Calculated properties

compound, symmetry, functional, result
Rb3Ag2ZnF9, "P-3m1, no. 164", DFT-r2SCAN, closest Zn–F contact distance 2.02 angstrom; closest Ag–F contact distance 2.17 angstrom; closest Rb–F contact distance 3.01 angstrom
Sc2Pt5Ga, "Pbam, no. 55", DFT-r2SCAN, closest Pt–Ga contact distance 2.63 angstrom; closest Sc–Pt contact distance 2.74 angstrom
NiTeF6, "R-3, no. 148", r²SCAN+U, closest Ni–F contact distance 2.00 angstrom; closest Te–F contact distance 2.08 angstrom
Ga2PuBr5, Fmmm, r²SCAN+rVV10, closest Ga–Br contact distance 2.57 angstrom; closest Pu–Br contact distance 2.79 angstrom
Ag2In, I4/mmm, DFT-r2SCAN, Ag–Ag nearest-neighbor distance 2.88 angstrom; closest Ag–In contact distance 2.95 angstrom
Li2ScNpS4, "P2/m, no. 10", DFT-r2SCAN, closest Sc–S contact distance 2.61 angstrom; closest Li–S contact distance 2.65 angstrom; closest Np–S contact distance 2.76 angstrom
C32H20B2F20P2, P-1, r²SCAN+rVV10, closest C–H contact distance 1.08 angstrom; closest C–F contact distance 1.33 angstrom; C–C nearest-neighbor distance 1.38 angstrom; closest C–B contact distance 1.62 angstrom; closest C–P contact distance 1.84 angstrom
Sc2Hf3ZrN6, C2/m, DFT-r2SCAN, closest Hf–N contact distance 2.22 angstrom; closest Sc–N contact distance 2.26 angstrom; closest Zr–N contact distance 2.29 angstrom
LiZr2Cd5, "I4/mmm, no. 139", DFT-r2SCAN, Cd–Cd nearest-neighbor distance 2.97 angstrom; closest Li–Cd contact distance 2.97 angstrom; closest Zr–Cd contact distance 3.09 angstrom
Hf2Zr8MnSb5, "I422, no. 97", DFT-r2SCAN, Hf–Hf nearest-neighbor distance 2.79 angstrom; closest Mn–Sb contact distance 2.79 angstrom; closest Hf–Sb contact distance 2.91 angstrom; closest Zr–Mn contact distance 2.92 angstrom
PrRhSi2, Cmcm, DFT-r2SCAN, closest Rh–Si contact distance 2.36 angstrom; closest Pr–Si contact distance 3.19 angstrom
SrTeSe2, "Pm, no. 6", r²SCAN+rVV10, closest Te–Se contact distance 2.61 angstrom; closest Sr–Se contact distance 3.10 angstrom